{"formula": "Pb₂STe", "sg": "#26", "xc": "r²SCAN", "ΔEf [eV per atom]": -0.51}
{"formula": "Ni₃Pt₂Fe₃Mn₂", "sg": "#123", "xc": "PBEsol", "remark": "not the ground state", "softest optical mode frequency at q = 0 (negative if unstable) [cm⁻¹]": 52.04}
{"formula": "Zn₂CdS₂Se", "sg": "#160", "xc": "vdW-DF-cx", "single-crystal elastic constant C33 [GPa]": 114.8, "single-crystal elastic constant C44 [GPa]": 17.45, "Poisson's ratio νH in the Hill approximation": 0.350, "isotropic aggregate VP [km s⁻¹]": 4.401, "transverse wave speed cT in a polycrystalline solid [km s⁻¹]": 2.114, "elastic Debye temperature θD [K]": 250.1}
{"formula": "In₆TeSe₂S₃", "sg": "#156", "case": "uniaxial [112̄0] strain of -2%", "xc": "r2SCAN+D3(BJ)", "average volume per atom [A^3/atom]": 28.6}
{"formula": "GaAlLi₂Se₄", "sg": "#82", "xc": "LDA", "effective mass of electrons [m_0]": 0.24}
{"formula": "Ti₅SSe₉", "sg": "#156", "xc": "rVV10", "single-crystal elastic constant C33 [GPa]": 43.84, "single-crystal elastic constant C44 [GPa]": 13.36, "Poisson's ratio νH in the Hill approximation": 0.251}
{"formula": "AgGe₂As₃", "sg": "#44", "xc": "PET-OMat-S (machine-learned potential)", "bulk modulus B0 [GPa]": 54}
{"formula": "BeHg3S4", "sg": "I-42m", "xc": "PET-OMat-S (machine-learned potential)", "remark": "without LO-TO splitting", "highest phonon wavenumber at q = 0 (without LO–TO splitting) [cm⁻¹]": 475}
{"formula": "Cu₂Rb₂STe", "sg": "#38", "xc": "r²SCAN", "computed band gap [eV]": 1.68}
{"formula": "GaIn₃Te₄", "case": "free-standing 2D crystal, ε = +1.5% along the shortest lattice translation, zero transverse strain", "xc": "LDA", "effective mass of electrons [m_0]": 0.15}
{"formula": "CoIrTi₄", "sg": "#123", "case": "[100], [001] shear strain component = +2.4%", "xc": "r²SCAN", "density of states within about 0.2 eV of the Fermi energy [states/eV per atom]": 0.548, "near-EF spin polarization [%]": 4.23}
{"formula": "C18H10Cl2O2S2", "sg": "P-1", "case": "+1.5% uniaxial strain along [100]", "xc": "r2SCAN+D3(BJ)", "remark": "doubtful", "effective mass of electrons [m_0]": 4.99}